DFT results

Ru (0001), bare, reaction [CH3S]* + Hf(NMe2)4 → NMe2* + [CH3S]Hf(NMe2)3 (Hf(NMe2)4 = tetrakis(dimethylamido)hafnium) at a full inhibitor layer of methanethiol (bound by MeSH → CH3S* + ½ H2; 6.3 per nm²), A = 1.57 nm² per cell | rev-vdW-DF2//r2SCAN+rVV10 (remark: not checked against measurements) | transition-state energy (relative to the separated reactants): 2.01 eV | activation barrier (from the adsorbed state): 2.59 eV | reaction energy (from the separated reactants to the adsorbed products): 1.70 eV | reaction energy (from the separated reactants to the separated products): 2.17 eV
amorphous SiO2 with 4.1 OH per nm², reaction [C6H4N3]* + RuO4 → [C6H4N3]O2RuO2* at a full inhibitor layer of benzotriazole (bound by benzotriazole + OH* → C6H4N3* + H2O; 2.1 per nm²), less one molecule per cell,, 1.45 nm² cell | HSE06-D3(BJ)//r2SCAN+rVV10 (remark: not checked against measurements; a higher saddle may lie on the way; an unconfirmed saddle; one patch of a glass that a learned potential made; the reference layer relaxed to a lower form; the slab has a lower form) | transition-state energy (relative to the separated reactants): 0.18 eV | activation barrier (from the adsorbed state): 0.71 eV
a-Si3N4 with 4.3 NH2/nm² and 4.3 NH/nm², reaction Mo(CO)6 → Mo(CO)5* + CO at a full inhibitor layer of 1,2,4-triazole (bound by triazole + NH2* → C2H2N3* + NH3; 3.4 per nm²), A = 1.16 nm² per cell | r2SCAN+rVV10 (remark: not checked against measurements; its edge-sharing tetrahedra may be unusually reactive; one patch of a glass that a learned potential made; the slab has a lower form) | transition-state energy (relative to the separated reactants): 1.07 eV | activation barrier (from the adsorbed state): 1.73 eV | shift of the transition-state energy by the inhibitor (inhibited less uninhibited surface, each at its best site): 0.53 eV | reaction energy (from the separated reactants to the adsorbed products): 0.82 eV | reaction energy (from the separated reactants to the separated products): 0.96 eV